{"formula": "K2HfF6", "sg": "Cmcm", "xc": "r2SCAN+rVV10", "D_calc [g/cm³]": 4.92, "formation energy ΔEcp relative to the most competing phases [meV per atom]": -22, "E_coh [eV per atom]": 5.29, "experiment": "K2HfF6 (C2/c): density = 4.76 g/cm³"}
{"formula": "cubic NaAgS", "sg": "F-43m", "xc": "r2SCAN+rVV10", "magnetic moment [μ_B/atom]": 0.0}
{"formula": "K2NaAlSb2", "sg": "Ibam", "xc": "GGA-PBE", "calculated energy band gap [eV]": 1.1}
{"formula": "hexagonal KIrS2", "sg": "P6_3/mmc", "xc": "r2SCAN+rVV10", "bulk elastic modulus [GPa]": 81}
{"formula": "monoclinic NaNiMn2O6", "sg": "Cm", "xc": "GGA-PBE", "D_calc [g/cm³]": 4.04, "E_coh [eV per atom]": 4.71}
{"formula": "monoclinic TiNbCl8", "sg": "C2", "xc": "r2SCAN+rVV10", "maximum on-site magnetic moment [μ_B]": 0.38, "magnetisation μ0M [T]": 0.00, "energy advantage of parallel spin alignment over the best alternative arrangement [meV per magnetic atom]": -9.4}
{"formula": "NaH2BCO5", "sg": "P21", "xc": "HSE", "calculated minimum direct band gap [eV]": 7.84}
{"formula": "orthorhombic LiCu2AlP2", "sg": "Ibam", "xc": "vdW-DF3-opt2", "formation energy [eV per atom]": -0.3}